Compound  Space group  Case  Functional  Remark  Result
As1 Ga1  -  Ga monovacancy next to N incorporated on the As sublattice, lowest-energy configuration for each charge state  HSE06  -  relaxation volume (charge -2, Fermi level at the valence band top) -30.8 Å³; relaxation volume (charge -2, Fermi level at the conduction band bottom) -68.6 Å³; slope of the formation energy with tensile biaxial strain in the (001) plane (charge -2, Fermi level at the valence band top, minimum over orientations) 136 meV/%; slope of the formation energy with tensile biaxial strain in the (001) plane (charge -2, Fermi level at the valence band top, maximum over orientations) 171 meV/%; slope of the formation energy with tensile strain under uniaxial stress along [110] (charge -2, Fermi level at the valence band top, minimum over orientations) 36 meV/%; slope of the formation energy with tensile strain under uniaxial stress along [110] (charge -2, Fermi level at the valence band top, maximum over orientations) 132 meV/%
interstitial Zr in amorphous W36Si14N50  -  geometry-optimized from the largest cavities, site average  PBEsol on r2SCAN geometries  the same calculation in r2SCAN missed its lab check; a learned potential made the glass; some hops don't start from their lowest state; other atoms move most in some hops; single hops understate the barrier to diffusion  barrier of the easiest single hop 1.30 eV; solution energy at the easiest hop's saddle (against bulk Zr) -1.21 eV
heavily doped ZnTe (F-43m) with 3.12% substitution of Te by Cl ([Cl] = 5.6×10²⁰ cm⁻³)  -  regular array of uncharged dopant atoms, r2SCAN+rVV10-optimized cell of the undoped host, spin-orbit effects omitted  TASK on r2SCAN geometries  not checked against measurements  energy of the conduction valley at L relative to the band edge (undoped host) 0.259 eV; change on doping in the energy of the conduction valley at L relative to the band edge 0.311 eV
amorphous SiO2 with 4.1 OH per nm²  -  band of the antisymmetric deformation of CH3 bonded to N (mixed with the antisymmetric deformation of CH3 bonded to C; scissor of CH2 bonded to C and N; 5 modes per cell) at the reacting site before the step O-H* + (O)2Hf(NEtMe)2* → (O)3Hf(NEtMe)* + HNEtMe (earlier: Hf(NEtMe)4 binds at O-H and loses NEtMe as HNEtMe, then the grafted group loses NEtMe as HNEtMe to another O-H), 1.5 nm² cell  r2SCAN+rVV10  not checked against measurements; one small patch, and a learned potential made the glass  infrared intensity (per cell, field normal to the surface) 10 km/mol
gaseous CHF2CHF2  -  name: 1,1,2,2-tetrafluoroethane  G0W0@ωB97X-D3(BJ)//ωB97X-D3(BJ)  not checked against measurements  binding energy of occupied level 16 (counted from the highest, with levels of like energy grouped) 40.1 eV
B1 N1  F-43m  Si incorporated on the B sublattice next to Mg incorporated on the B sublattice, charge +1, spin 1/2, about Cs symmetry, nucleus: N with 4 B at 1.56 to 1.57 Å, 2.31 Å from the atom with the most spin, mean of 2 alike  HSE06  -  net p spin on the atom (in its PAW sphere) 0.062 electrons
Sb in place of one Si atom 4.5 Å below the Mo/Si-terminated tetragonal MoSi2(110) surface  -  -  RPBE on rescaled rev-vdW-DF2 geometries  the same calculation in rev-vdW-DF2 missed its lab check on pure metals  substitution energy (Sb taken from gaseous SbH3 minus 3/2 H2, Si returned to solid Si) 1.17 eV
Al(CH3)2 on Al-terminated RuAl(100) pre-covered with 2.5 EtCp nm⁻²  -  in-plane cell area 1.61 nm²  RPBE//rev-vdW-DF2  the same calculation in rev-vdW-DF2 missed its lab check on clean surfaces; the layer rearranges into a higher form than its reference, and a lower one may exist; an adsorbed state may be short-lived; the search may have missed a lower arrangement of the layer; the clean surface's cell may differ in width  change in adsorption energy from the clean surface (positive if weaker) 1.39 eV
F/Si0.5Ge0.5(100)-(2×1) at a coverage of one F on each dimer atom  -  etch step (*Si)SiF3 + *Ge-F → *Si-*Ge + SiF4(g), where the two that stay were already bonded before the step (SiF4 leaving, with a neighbour's F; once the site has reacted with 2 F2), on the Si atom starting with three Si–F bonds (1.56, 1.58, 1.60 Å) and one Si–Si bond (2.33 Å), rupture of the 2.33 Å bond, 1.22 nm² per cell  HSE06-D3(BJ)//r2SCAN+rVV10  r2SCAN+rVV10 missed its lab check on barriers; may include the relief of strain in an etched pit; one random arrangement of the alloy  reverse barrier (from the adsorbed products) 1.00 eV
vitreous Na2Si2O5  -  one H2O molecule, most favorable site in one cell, center to nearest glass atom 2.34 Å before insertion, shortest contact after insertion 1.58 Å for H–O  PBE0-D3(BJ) on r2SCAN+rVV10 geometries  not checked against measurements; a learned potential made the glass; for the intact gas, which may also react with the glass  solution energy (from the free gas, negative if bound) -1.26 eV
InAl3As4  P-43m  vanadium (V, which isn't a vacancy) on Al's site, an ordered alloy  HSE06  -  distance from the V atom to its nearest neighbour, As (charge 0) 2.49 Å; displacement of the V atom from the lattice site (charge 0) 0.01 Å; distance from the V atom to its nearest neighbour, As (charge -1) 2.53 Å; displacement of the V atom from the lattice site (charge -1) 0.11 Å
clean W(110) surface  -  band of the C-H stretch of CH bonded to two C and two W (mixed with the C-H stretch of CH bonded to two C and W; 2 modes per cell) at the reacting site after the step RuCp2 → Ru(C5H5)* + C5H5*, in-plane cell area of 1.1 nm²  rev-vdW-DF2  not checked against measurements; the product may have lower forms  infrared intensity (per cell, field normal to the surface) 0.1 km/mol
gaseous GaMe2(NHMe)  -  name: dimethyl(methylamido)gallium  binary-encounter-Bethe (BEB) theory on G0W0 levels//ωB97X-D3(BJ)  this method missed its lab check  peak total electron-impact ionization cross section 15.6 Å²
hydroxylated β-Ga2O3(010), with 5.8 terminal OH and 5.8 bridging OH per nm²  -  N atom (in C8H24N4Ta; bonded to 2 C and Ta; one of 4 alike) of the adsorbed product of the step O-H* + Ta(NMe2)5 → O-Ta(NMe2)4* + HNMe2, coverage 0.73 per nm²  PBEsol ΔSCF on r2SCAN+rVV10 geometries  not checked against measurements; the product may have lower forms  core-level N 1s binding-energy shift (relative to N bonded to 2 C and Ta in gaseous Ta(NMe2)5, a mean over 5 such atoms) -0.72 eV
otherwise hydrogen-terminated Si(110) surface  -  band of the twist of SiH2 bonded to Cl and Ge (one mode per cell) at the reacting site after the step SiH2Cl2(g) → SiH2Cl* + Cl* (at two bonded surface atoms (bare Ge and bare Ge)), in-plane cell area of 1.3 nm²  rev-vdW-DF2  not checked against measurements; the product may have lower forms  infrared intensity (per cell, field normal to the surface) 0.3 km/mol
hydroxylated m-HfO2(-111) slab with 2.3 singly coordinated and 2.3 bridge-bonded OH groups per nm² of surface  -  surface Hf atom (bonded to 6 O, and to F of the adsorbate; 1.9 Å below the adsorbate-free surface's top heavy atom) beside intact adsorbed CH2F2, θ = 0.76 nm⁻²  r2SCAN ΔSCF on r2SCAN+rVV10 geometries  its lab check passed, but had no case like this; its calibration, in a metal, may not carry over; less sure for a transition metal in a compound  core-level Hf 4f7/2 binding energy (from the vacuum level of the adsorbate-free surface, calibrated to one measured line) 21.56 eV